At the PBEsol level, the (010) surface of SrY2Ni4Ga2 (C2/m) (6.1 Å film) shows a mean density of states in a window of roughly ±0.2 eV centred on EF of 0.822 states/eV per atom.

At the r²SCAN+rVV10 level, a (11-20) slab of KZnP (potassium zinc phosphide) (No. 194) (6.1 Å thick layer) shows a surface energy γ of 0.74 J/m².

At the SOGGA level, the Sr-Au-Cu compound Sr2AuCu (No. 11) shows a mean density of states in a window of roughly ±0.2 eV centred on EF of 0.546 states/eV per atom.

According to r²SCAN+SOC, the (010) surface of Mg2PdAu6 (C2/m) (5.9 Å film) has a WF of 4.59 eV.

According to HSE06, the La-Ag-Sn compound LaAg2Sn (No. 194) has a theoretical band-gap energy of 0.00 eV.

At the PBEsol level, a (100)-oriented slab of Ge2LaPdSi (about 11 Å thick, orientation given in the ordered crystal's axes, with praseodymium in place of the outermost lanthanum) (remark: doubtful) shows a mean density of states in a window of roughly ±0.2 eV centred on EF of 0.938 states/eV per atom and a spin polarization near EF of 55.72 %.

At the PBEsol level, ZnCdV2O7 (C2) (remark: doubtful: the cell and its end members may not have kept one structure) shows an alloy formation enthalpy from the C2/m parent compounds Cd2V2O7 and Zn2V2O7 of 7.511 meV/atom.

At the r²SCAN+SOC level, neutral C in an interstitial position in Ag-Zn-Ga compound Ag12Zn3Ga (No. 123) (32-atom simulation cell, with respect to the elemental phases) (remark: doubtful: it includes the strain energy of another functional's geometry) shows a defect formation energy of 3.13 eV.

At the PBEsol level, Pb3S2Se (No. 15) shows an atomic volume of 26.6 Å3/atom.

At the HSE06+D3(BJ) level, an atomically thin sheet of OSbSe (No. 5) (2 ML) shows a theoretical band-gap energy of 2.20 eV.

At the r²SCAN+D3(BJ)-ATM+SOC level, a (10-11) slab of Sc2Hf3N4 (scandium hafnium nitride) (No. 164) (10.8 Å thick layer) shows a theoretical band-gap energy of 0.00 eV.

At the PBEsol level, Li3BiO4 (lithium bismuth oxide) (No. 217) shows a theoretical band-gap energy of 1.21 eV.

According to r2SCAN, Ni4S (P-421c) has an a of 4.647 Å, a c of 5.045 Å, a crystal density of 8.135 g/cm3, an average nearest-neighbor distance of 2.168 Å and a shortest interatomic distance of 2.168 Å.

At the MACE-MPA-0+D3(BJ) (machine-learned potential) level, a (110) slab of La3CuO6 (lanthanum copper oxide) (No. 10) (6.3 Å thick layer) shows a surface energy γ of 0.91 J/m².

At the LDA level, SrAuP (strontium gold phosphide) (No. 187) (remark: doubtful: it includes the strain energy of another functional's geometry) shows a formation energy from the elements of -0.98 eV/atom.

According to PBEsol, a neutral vacant W site (14-fold site) in Nb-W-Mo compound Nb3W2Mo (No. 99) (24-atom simulation cell, with respect to the elemental phases) has a defect formation energy of 3.92 eV.

According to PET-OMat-S (machine-learned potential), a (110) slab of Ba-Au compound BaAu2 (No. 141) (9.4 Å thick layer) has a surface energy γ of 0.38 J/m².

According to LDA, a (101) slab of Zr2TiO6 (zirconium titanium oxide) (No. 136) (8.5 Å thick layer) has a theoretical band-gap energy of 3.73 eV.

According to HSE06, a Mo-for-La substitution in delafossite CuLaO2 (substituted fraction x = 1/13) (remark: doubtful) has a theoretical largest energy gap near the Fermi level of 2.289 eV.

At the r²SCAN+D3(BJ)-ATM+SOC level, an Ag-for-Ca substitution in infinite-layer CaCuO2 (substituted fraction x = 1/8) shows a ΔE_sub of 6.87 eV.

According to HSE06, β-cristobalite O2Si (No. 122) has a median photon energy of the optical transitions of 15.82 eV.

At the r²SCAN+SOC level, an Au-for-Pd substitution (site 2 of 2) in Pd-Ni-Ag-Sn compound Pd2NiAg3Sn2 (No. 6) (substituted fraction x = 1/8) shows a mean density of states in a window of roughly ±0.4 eV centred on EF of 0.453 states/eV per atom.

According to PBEsol, a (11-20) slab of PdPtGe (palladium platinum germanide) (No. 156) (4.1 Å thick layer) has a theoretical band-gap energy of 0.00 eV.

At the PBEsol level, the (100) surface of NbPt6Ni2 (C2/m) (22.0 Å film) shows a mean density of states in a window of roughly ±0.2 eV centred on EF of 0.932 states/eV per atom.